First-principles data

With r²SCAN+rVV10, we obtain for polar orthorhombic (Pca21) ZrO2 with Sr on 6.25% of the cation sites and Mo on 6.25% of the cation sites (stress-free, one quasi-random Zr28Sr2Mo2O64 cell, uniform polarization reversal through the tetragonal structure) (remark: not checked against measurements) an energy of the reversed state relative to the start, with the dopants left in place of -11.7 meV per formula unit and a spontaneous polarization (half the charge switched along c) of 49.4 μC/cm².
Calculations on cation-codoped polar orthorhombic ZrO2 containing Y (6.25% of cation sites) and W (3.12% of cation sites) (no applied stress, one quasirandom Zr29Y2WO64 supercell, single-domain homogeneous reversal by way of the T phase (P4_2/nmc)) with PBEsol (remark: not checked against measurements) yield an energy of the reversed state relative to the start, with the dopants left in place of -5.2 meV per formula unit and a spontaneous polarization (half the charge switched along c) of 53.2 μC/cm².
With r2SCAN, we obtain for polar orthorhombic (Pca21) Hf0.5Zr0.5O2 with La on 6.25% of the cation sites and Ta on 6.25% of the cation sites ((001) film at 0% biaxial strain, one quasi-random Hf14Zr14La2Ta2O64 cell, uniform polarization reversal with the polar and spacer layers swapping roles) (remark: not checked against measurements) an energy of the reversed state relative to the start, with the dopants left in place of -4.5 meV per formula unit and a spontaneous polarization (half the charge switched along c) of 49.2 μC/cm².